DFT results

CaSi2B2O8 (Pnma) by r²SCAN → mean Bader effective charge Q<sub>B</sub> of Ca 1.69 e, mean Bader effective charge Q<sub>B</sub> of Si 3.34 e, mean Bader effective charge Q<sub>B</sub> of B 2.45 e, mean Bader effective charge Q<sub>B</sub> of O -1.66 e
YMg<sub>2</sub>P<sub>2</sub> (P-3m1, no. 164) by r²SCAN → mean Bader effective charge Q<sub>B</sub> of Y 1.71 e, mean Bader effective charge Q<sub>B</sub> of Mg 1.61 e, mean Bader effective charge Q<sub>B</sub> of P -2.46 e
IrPt<sub>2</sub>Au (R-3m, no. 166) by r²SCAN → mean Bader effective charge Q<sub>B</sub> of Ir 0.13 e, mean Bader effective charge Q<sub>B</sub> of Pt -0.07 e, mean Bader effective charge Q<sub>B</sub> of Au 0.00 e
RhIrAs<sub>6</sub> (C2/m, no. 12) by r²SCAN → mean Bader effective charge Q<sub>B</sub> of Rh -0.12 e, mean Bader effective charge Q<sub>B</sub> of Ir -0.26 e, mean Bader effective charge Q<sub>B</sub> of As 0.06 e
KSrYWO<sub>6</sub> (F-43m, no. 216) by r²SCAN → mean Bader effective charge Q<sub>B</sub> of K 0.84 e, mean Bader effective charge Q<sub>B</sub> of Sr 1.67 e, mean Bader effective charge Q<sub>B</sub> of Y 2.23 e, mean Bader effective charge Q<sub>B</sub> of W 3.18 e, mean Bader effective charge Q<sub>B</sub> of O -1.32 e
C14H12IN3O6 (P-1) by r2SCAN+rVV10 → mean Bader effective charge Q<sub>B</sub> of C 0.18 e, mean Bader effective charge Q<sub>B</sub> of H 0.20 e, mean Bader effective charge Q<sub>B</sub> of O -0.74 e, mean Bader effective charge Q<sub>B</sub> of N -0.18 e, mean Bader effective charge Q<sub>B</sub> of I 0.12 e
La<sub>3</sub>BiS<sub>6</sub> (R-3, no. 148) by r2SCAN+rVV10 → mean Bader effective charge Q<sub>B</sub> of La 1.95 e, mean Bader effective charge Q<sub>B</sub> of Bi 1.44 e, mean Bader effective charge Q<sub>B</sub> of S -1.22 e
CuScTe2 (P-421m) by r2SCAN+rVV10 → mean Bader effective charge Q<sub>B</sub> of Cu 0.22 e, mean Bader effective charge Q<sub>B</sub> of Sc 1.67 e, mean Bader effective charge Q<sub>B</sub> of Te -0.95 e